Calculated properties

DFT-PBEsol gives HfCo6Ge3Si3 (P-6m2, no. 187) a volume of 12.1 Å3/atom.

DFT-PBE gives Hf3B2 (P63/mmc) a volume of 17.0 Å3/atom.

HSE06@PBE gives Mg2SiO4 (P-3m1) (+2% uniaxial strain along [0001]) a computed band-gap energy of 6.46 eV. In experiments on unstrained Mg2SiO4 (forsterite, Pnma), the band gap is 7.8 eV.

WC gives Co4HfZrSi4 (C2/m) (+2% biaxial strain in the (010) plane, other dimensions held) a density of states within about 0.2 eV of the Fermi energy of 0.559 states/eV per atom.